Simulation summary

At the r²SCAN+rVV10 level, a free-standing (100) film of 6 cation layers cut from monoclinic (P21/c) ZrO2 (with 1 × (O replaced by 2 Cl) on each face per 28 Å² cell) (remark: not checked against measurements) shows a surface stress along the cell's 5.23 Å edge (positive if tensile) of -1.34 N/m, a surface stress perpendicular to the cell's 5.23 Å edge (positive if tensile) of -0.86 N/m and a magnitude of the shear surface stress along the cell's 5.23 Å edge of 0.01 N/m.